First-principles data

GGA-PBEsol gives Re on Mg's site in MgO (space group Fm-3m) (charge -1) an on-site force constant of Re (in any direction) of 23.9 eV/Å².